Simulation summary

Crystal, Space group, System, Functional, Remark, Result, measured
Fe6In5Pb, Immm, -, DFT-PBEsol, -, V/N 18 Å³ per atom, -
MgZnSSe, P-4m2, -, PET-OMat-S (machine-learned potential), -, V/N 23 Å³ per atom, -
Hf3MnO, Pm-3m, -, hybrid DFT (HSE06), -, C44 84.31 GPa; max. atomic spin moment ms 4.261 μB; Poisson's ratio (Hill) 0.255; vL (polycrystal) 4.691 km s⁻¹; transverse wave speed cT in a polycrystalline solid 2.692 km s⁻¹; Debye temperature from elastic wave velocities 345.3 K, -
Mg2Cd5Se2Te5, R3m, -, DFT (r2SCAN), -, formation energy -0.8 eV atom⁻¹, -
Sc4InB2S, P-6m2, -, PET-MAD-S 1.6 (machine-learned potential), -, K0 71 GPa, -
silver zinc gallium oxide (AgZn2GaO4), I-42m, -, vdW-DF-cx, -, formation energy -1.4 eV atom⁻¹, -
CaMg3As2N6, P1, -, DFT (r2SCAN), without LO-TO splitting, top zone-centre optical mode 867 1/cm, -
wurtzite BeO, P6_3mc, +2.4% uniaxial strain along [1-100], hybrid DFT (HSE06), -, calculated direct band gap 9.322 eV, "unstrained BeO (P63mc): band gap 10.59 eV (ground-state structure, not zinc-blende; at Γ)"